Computed values

Crystal & Case & Theory & Result \\
\hline
third transition state in the aqueous cleavage of the Ge-Ge bond of GeF3-GeH3 (a cluster model of germanium) by HF2⁻ & 3 further explicit waters, etchant at 1 mol/L, associative path; at this point: Ge-Ge breaks & ωB97M-V/SMD//B3LYP-D4 & Ge-Ge Wiberg bond order (bond to the leaving group) 0.07; charge of the central Ge in Knizia's intrinsic atomic orbital scheme 1.94 e; IAO partial charge of the leaving germanium atom -0.35 e \\
first transition state in the aqueous cleavage of the Ge-Ge bond of Ge(GeH3)2(OH)-GeH3 (a cluster model of germanium) by OH⁻ & 3 further explicit waters, etchant at 1 mol/L, associative path; at this point: Ge-O forms and H transfer & ωB97M-V/SMD//B3LYP-D4 & Ge-Ge Wiberg bond order (bond to the leaving group) 0.97; charge of the central Ge in Knizia's intrinsic atomic orbital scheme 0.46 e; IAO partial charge of the leaving germanium atom 0.28 e; WBI of the forming Ge–O bond 0.09 \\
intermediate in the aqueous cleavage of the Ge-Ge bond of Ge(GeH3)(SiH3)(OH)-GeH3 (a cluster model of SiGe) by F⁻ & 3 further explicit waters, etchant at 1 mol/L, direct path with no adduct; at this point: with the bond broken and a new group on the center & ωB97M-V/SMD//B3LYP-D4 & Ge-Ge Wiberg bond order (bond to the leaving group) 0.04; charge of the central Ge in Knizia's intrinsic atomic orbital scheme 0.91 e; IAO partial charge of the leaving germanium atom -0.40 e; Wiberg bond order of the new Ge–F bond 0.55 \\
the first intermediate in the aqueous cleavage of the Ge-Ge bond of Ge(OH)3-GeH3 (a cluster model of germanium) by OH⁻ & 3 further explicit waters, etchant at 1 mol/L, associative path; at this point: adduct & ωB97M-V/SMD//B3LYP-D4 & Ge-Ge Wiberg bond order (bond to the leaving group) 0.88; charge of the central Ge in Knizia's intrinsic atomic orbital scheme 1.35 e; IAO partial charge of the leaving germanium atom 0.19 e \\
first intermediate in the aqueous cleavage of the Ge-Ge bond of Ge(SiH3)2(OH)-GeH3 (a cluster model of SiGe) by water & 3 further explicit waters, in pure water, associative path; at this point: adduct & ωB97M-V/SMD//B3LYP-D4 & Ge-Ge Wiberg bond order (bond to the leaving group) 0.73; charge of the central Ge in Knizia's intrinsic atomic orbital scheme 0.55 e; IAO partial charge of the leaving germanium atom 0.01 e \\
aqueous Ge(OGeH3)3-GeH3 & before any attack on the bond shown by the dash & ωB97M-V/SMD//B3LYP-D4 & Ge-Ge Wiberg bond order (bond to the leaving group) 0.91; charge of the central Ge in Knizia's intrinsic atomic orbital scheme 1.32 e; IAO partial charge of the leaving germanium atom 0.29 e; HOMO energy level (E_HOMO) -9.832 eV; LUMO level (possibly a diffuse orbital) 0.887 eV \\
second transition state in the aqueous cleavage of the Ge-Ge bond of GeF3-GeH3 (a cluster model of germanium) by water & 3 further explicit waters, in pure water, associative path; at this point: Ge-O forms & ωB97M-V/SMD//B3LYP-D4 & Ge-Ge Wiberg bond order (bond to the leaving group) 0.90; charge of the central Ge in Knizia's intrinsic atomic orbital scheme 1.43 e; IAO partial charge of the leaving germanium atom 0.32 e; WBI of the forming Ge–O bond 0.15 \\
the first intermediate in the aqueous cleavage of the Ge-Ge bond of GeF3-GeH3 (a cluster model of germanium) by water & 3 further explicit waters, in pure water, associative path; at this point: adduct & ωB97M-V/SMD//B3LYP-D4 & Ge-Ge Wiberg bond order (bond to the leaving group) 0.90; charge of the central Ge in Knizia's intrinsic atomic orbital scheme 1.45 e; IAO partial charge of the leaving germanium atom 0.30 e; Wiberg bond order of the new Ge–O bond 0.37 \\
the first transition state in the aqueous cleavage of the Ge-Ge bond of Ge(GeH3)(OH)2-GeH3 (a cluster model of germanium) by F⁻ & 3 further explicit waters, etchant at 1 mol/L, direct path with no adduct; at this point: Ge-F forms and Ge-Ge breaks & ωB97M-V/SMD//B3LYP-D4 & Ge-Ge Wiberg bond order (bond to the leaving group) 0.10; charge of the central Ge in Knizia's intrinsic atomic orbital scheme 1.34 e; IAO partial charge of the leaving germanium atom -0.41 e; WBI of the forming Ge–F bond 0.54 \\
second transition state in the aqueous oxidation of the Ge-Ge bond of Ge(GeH3)F2-GeH3 (a cluster model of germanium) by peracetic acid & 3 further explicit waters, etchant at 1 mol/L, multistep oxidation; at this point: Ge-O forms, Ge-Ge breaks and O-O breaks & ωB97M-V/SMD//B3LYP-D4 & Ge-Ge Wiberg bond order (bond to the leaving group) 0.69; charge of the central Ge in Knizia's intrinsic atomic orbital scheme 1.07 e; IAO partial charge of the leaving germanium atom 0.28 e \\
the second transition state in the aqueous oxidation of the Ge-Ge bond of GeH2(OH)-GeH3 (a cluster model of germanium) by H2O2 & 3 further explicit waters, etchant at 1 mol/L, multistep oxidation; at this point: Ge-O forms, Ge-Ge breaks and O-O breaks & ωB97M-V/SMD//B3LYP-D4 & Ge-Ge Wiberg bond order (bond to the leaving group) 0.75; charge of the central Ge in Knizia's intrinsic atomic orbital scheme 0.79 e; IAO partial charge of the leaving germanium atom 0.24 e \\
second transition state in the aqueous cleavage of the Ge-Ge bond of GeH3-GeH3 (a cluster model of germanium) by HF2⁻ & 3 further explicit waters, etchant at 1 mol/L, direct path with no adduct; at this point: H transfer & ωB97M-V/SMD//B3LYP-D4 & Ge-Ge Wiberg bond order (bond to the leaving group) 0.05; charge of the central Ge in Knizia's intrinsic atomic orbital scheme 0.83 e; IAO partial charge of the leaving germanium atom -0.11 e \\
intermediate in the aqueous oxidation of the Ge-Ge bond of Ge(OH)3-GeH3 (a cluster model of germanium) by peracetic acid & 3 further explicit waters, etchant at 1 mol/L, multistep oxidation; at this point: adduct & ωB97M-V/SMD//B3LYP-D4 & Ge-Ge Wiberg bond order (bond to the leaving group) 0.88; charge of the central Ge in Knizia's intrinsic atomic orbital scheme 1.33 e; IAO partial charge of the leaving germanium atom 0.24 e \\
second transition state in the aqueous cleavage of the Ge-Ge bond of GeH(GeH3)F-GeH3 (a cluster model of germanium) by HF & 3 further explicit waters, etchant at 1 mol/L, associative path; at this point: Ge-Ge breaks & ωB97M-V/SMD//B3LYP-D4 & Ge-Ge Wiberg bond order (bond to the leaving group) 0.14; charge of the central Ge in Knizia's intrinsic atomic orbital scheme 1.09 e; IAO partial charge of the leaving germanium atom -0.33 e \\
transition state in the aqueous cleavage of the Ge-Ge bond of GeH2(GeH3)-GeH3 (a cluster model of germanium) by HF2⁻ & 3 further explicit waters, etchant at 1 mol/L, direct path with no adduct; at this point: Ge-F forms, Ge-Ge breaks and H transfer & ωB97M-V/SMD//B3LYP-D4 & Ge-Ge Wiberg bond order (bond to the leaving group) 0.49; charge of the central Ge in Knizia's intrinsic atomic orbital scheme 0.52 e; IAO partial charge of the leaving germanium atom -0.16 e; WBI of the forming Ge–F bond 0.35 \\
second transition state in the aqueous cleavage of the Ge-Ge bond of Ge(GeH3)(OH)2-GeH3 (a cluster model of germanium) by H2F3⁻ & 3 further explicit waters, etchant at 1 mol/L, associative path; at this point: Ge-Ge breaks & ωB97M-V/SMD//B3LYP-D4 & Ge-Ge Wiberg bond order (bond to the leaving group) 0.11; charge of the central Ge in Knizia's intrinsic atomic orbital scheme 1.35 e; IAO partial charge of the leaving germanium atom -0.37 e \\